[r²SCAN] Cr4Al5 in I4/mmm, #139 (remark: doubtful): elastic constant C44 = 109.2 GPa, highest zone-centre vibration of the computed cell = 340.1 cm⁻¹, Poisson's ratio (Hill average) = 0.131, longitudinal speed of sound in a polycrystal = 6.433 km/s, transverse speed of sound in a polycrystal = 4.193 km/s, elastic Debye temperature = 559.8 K
[PET-OMat-S (machine-learned potential)] LaRh2B2N in I4/mmm, #139: elastic constant C44 = 74.06 GPa, Poisson's ratio (Hill average) = 0.315, longitudinal speed of sound in a polycrystal = 6.046 km/s, transverse speed of sound in a polycrystal = 3.144 km/s, elastic Debye temperature = 448.8 K
[BEEF-vdW] CaZrNbVO8 in I-4m2: elastic constant C44 = 12.50 GPa, highest zone-centre vibration of the computed cell = 886.0 cm⁻¹, Poisson's ratio (Hill average) = 0.387, longitudinal speed of sound in a polycrystal = 6.456 km/s, transverse speed of sound in a polycrystal = 2.773 km/s, elastic Debye temperature = 389.9 K
[MACE-MPA-0 (machine-learned potential)] Ti7Co6 in R-3m: elastic constant C44 = 37.68 GPa, Poisson's ratio (Hill average) = 0.338, longitudinal speed of sound in a polycrystal = 5.828 km/s, transverse speed of sound in a polycrystal = 2.884 km/s, elastic Debye temperature = 405.1 K
[PET-OMAD-S (machine-learned potential)] Sc8SnGe3Se4 in R-3m, #166: elastic constant C44 = 69.92 GPa, highest zone-centre vibration of the computed cell = 277.6 cm⁻¹, energy of mixing from Sc2GeSe and Sc2SnSe in the R-3m structure = 17.95 meV/atom, Poisson's ratio (Hill average) = 0.264, longitudinal speed of sound in a polycrystal = 5.097 km/s, transverse speed of sound in a polycrystal = 2.884 km/s
[r²SCAN] K2AsOF5 in I4mm, #107: elastic constant C44 = 11.15 GPa, Poisson's ratio (Hill average) = 0.300, longitudinal speed of sound in a polycrystal = 3.423 km/s, transverse speed of sound in a polycrystal = 1.831 km/s, elastic Debye temperature = 245.5 K
[PET-OMat-S (machine-learned potential)] Hf3Ti5N8 in R-3m: elastic constant C44 = 171.5 GPa, Poisson's ratio (Hill average) = 0.255
[PET-OMat-S (machine-learned potential)] Sr5MgIn4 in P4/mmm, #123 (remark: doubtful: it relaxed to a cell whose proportions differ from the given one's by over 8%): elastic constant C44 = 26.75 GPa, Poisson's ratio (Hill average) = 0.218